{"compound": "Li2ScGaBr6", "space_group": "R3", "method": "r²SCAN+rVV10", "n(Sc 3d) per atom summed over filled states": 1.5, "n(Ga 4s) per atom summed over filled states": 1.9, "Ga 4s-band center vs. VBM (occupied states) [eV]": -2.88, "n(Ga 4p) per atom summed over filled states": 1.0, "n(Br 4p) per atom summed over filled states": 5.5, "Br 4p-band center vs. VBM (occupied states) [eV]": -2.49}
{"compound": "BaPuF5", "space_group": "P4/mmm", "method": "r²SCAN+U", "n(Ba 5p) per atom summed over filled states": 5.9, "Ba 5p-band center vs. VBM (occupied states) [eV]": -12.17, "n(Pu 6d) per atom summed over filled states": 0.9, "Pu 6d-band center vs. VBM (occupied states) [eV]": -6.28, "n(Pu 5f) per atom summed over filled states": 5.2, "Pu 5f-band center vs. VBM (occupied states) [eV]": -0.63}
{"compound": "Sr3Ag4Ga4", "space_group": "Immm", "method": "r²SCAN", "n(Ag 4d) per atom summed over filled states": 9.8, "occupied Ag 4d band center relative to the Fermi level [eV]": -5.16, "n(Ga 4s) per atom summed over filled states": 1.5, "occupied Ga 4s band center relative to the Fermi level [eV]": -6.24, "n(Ga 4p) per atom summed over filled states": 2.8, "occupied Ga 4p band center relative to the Fermi level [eV]": -2.01}
{"compound": "Ba3In2Ga2", "space_group": "Immm", "method": "r²SCAN", "n(Ga 4s) per atom summed over filled states": 1.2, "occupied Ga 4s band center relative to the Fermi level [eV]": -6.04, "n(Ga 4p) per atom summed over filled states": 2.5, "occupied Ga 4p band center relative to the Fermi level [eV]": -1.96}
{"compound": "Ba3Rh8B6", "space_group": "Fmmm", "method": "r²SCAN", "n(Ba 5p) per atom summed over filled states": 5.9, "occupied Ba 5p band center relative to the Fermi level [eV]": -13.24, "n(Rh 4d) per atom summed over filled states": 8.3, "occupied Rh 4d band center relative to the Fermi level [eV]": -3.01, "n(B 2p) per atom summed over filled states": 2.4, "occupied B 2p band center relative to the Fermi level [eV]": -3.82}
{"compound": "Rb2B10O14(OH)4·H2O", "space_group": "P-1", "method": "r²SCAN", "n(O 2p) per atom summed over filled states": 4.9, "O 2p-band center vs. VBM (occupied states) [eV]": -2.82}
{"compound": "HfTiPd2Cu2In2", "space_group": "P-4m2", "method": "r²SCAN", "n(Hf 5d) per atom summed over filled states": 3.1, "occupied Hf 5d band center relative to the Fermi level [eV]": -2.64, "n(Ti 3d) per atom summed over filled states": 2.9, "occupied Ti 3d band center relative to the Fermi level [eV]": -1.78, "n(Pd 4d) per atom summed over filled states": 9.2, "occupied Pd 4d band center relative to the Fermi level [eV]": -3.71}
{"compound": "Gd2NCl3", "space_group": "Pbcn", "method": "r²SCAN", "n(Gd 5d) per atom summed over filled states": 1.5, "Gd 5d-band center vs. VBM (occupied states) [eV]": -2.23, "n(Gd 4f) per atom summed over filled states": 7.1, "Gd 4f-band center vs. VBM (occupied states) [eV]": -3.28, "n(N 2p) per atom summed over filled states": 4.0, "N 2p-band center vs. VBM (occupied states) [eV]": -0.58}